Calculated properties

r²SCAN gives ordered In0.2Ga0.4Al0.4As in Cm (ε_[010] = +2%, uniaxial) a directional harmonic mean hole mass ⟨1/m_h*⟩⁻¹ of 0.145 m₀.
r²SCAN predicts that ordered K3Ta0.5Nb0.5Se4 in R3 has a directional harmonic mean hole mass ⟨1/m_h*⟩⁻¹ of 1.178 m₀.
PET-OMat-S (machine-learned potential) predicts that Ga3In4P7 in R3m has a V/N of 24.0 Å3/atom.
DFT-LDA predicts that ScMnSe3 in C2/m has a largest atomic spin magnetic moment of 3.340 μB.
GGA-PBEsol gives InGaAlN3 in Cmc21 a unit-cell edge length a of 3.257 Å, a cell length b of 17.07 Å, a c-axis lattice parameter of 5.308 Å, a ρ of 5.707 g cm⁻³, a nearest-neighbor distance averaged over all atoms of 1.936 Å and a shortest bond length from In to its first coordination sphere of 2.111 Å.
GGA-PBEsol gives Ba2TiSnO6 in Amm2 (+1.6% uniaxial strain along [100]) (remark: doubtful) a directional harmonic mean hole mass ⟨1/m_h*⟩⁻¹ of 1.115 m₀.
PW91 gives cubic Cl3CsGe in Pm-3m a calculated bandgap of 1.04 eV.
GGA-PBE gives Ta2NbBiO10 in Pm (on the lattice of Ta2NbVO10) a nearest-neighbor distance averaged over all atoms of 1.889 Å and a ⟨d⟩ from the Bi site to its 5 NNs of 2.018 Å.
GGA-PBEsol gives Fe3Pd in C2/m a ρ of 9.216 g cm⁻³, a nearest-neighbor distance averaged over all atoms of 2.540 Å, a unit-cell edge length a of 9.011 Å, a cell length b of 5.196 Å, a c-axis lattice parameter of 4.492 Å and a β (conventional cell) of 110.1 deg.
SCAN predicts that ordered Hf0.5Ti0.5NbN2 in Pmm2 has a N(E) within ~0.2 eV of E_F of 0.435 states/eV per atom.
HSE gives Ag2PtF6 in P-3m1 a calculated E_g (direct) of 4.106 eV.
GGA-PBEsol predicts that Bi3Br3Sb4 in C2/m (at 1 GPa) (remark: doubtful) has a N(E) within ~0.2 eV of E_F of 0.459 states/eV per atom.
GGA-PBE predicts that GaLaSe3 in R3c has a V/N of 32.5 Å3/atom.
GGA-PBEsol predicts that ordered Cd0.375Zn0.625 in Pmm2 has a unit-cell edge length a of 2.874 Å, a cell length b of 9.038 Å, a c-axis lattice parameter of 5.215 Å, a ρ of 8.141 g cm⁻³ and a nearest-neighbor distance averaged over all atoms of 2.760 Å.
SevenNet-l3i5 (machine-learned potential) predicts that Ca2O6TeTi in C2/m has a bulk modulus K of 147 GPa.
GGA-PBEsol gives Pb2HfSnO6 in I4mm (at 6 GPa) a calculated E_g (direct) of 2.608 eV.